{"formula": "KInBi₂", "sg": "I4/mcm, tetragonal", "xc": "r2SCAN+rVV10", "heat of formation [eV/atom]": -0.19}